Calculated properties

Calculations on La/H co-substituted polar orthorhombic ZrO2, La at 3.12% of the cation sublattice and H at 1.56% of the anion sublattice (stress-free, one quasi-random Zr31LaO63H cell, single domain, axis 1 the long one and 3 along the polarization as counted from fluorite) with r2SCAN+rVV10 (remark: not checked against measurements) yield a C11 of 360 GPa, a C22 of 376 GPa, a C33 of 363 GPa, a C23 of 124 GPa, a C13 of 107 GPa and a C12 of 142 GPa.

With rev-vdW-DF2, we obtain for an ordered monolayer of the alcohol C4H10O (R-OH → RO* + H*, R = butyl, H* on a surface anion) on bare rutile TiO2(110) (2.61 molecules per nm², 1 per cell) (remark: this kind of calculation missed its lab check; sensitive to the slab's thickness; such tilts were far too large) a chain tilt θ_t away from the perpendicular to the surface of 79 °.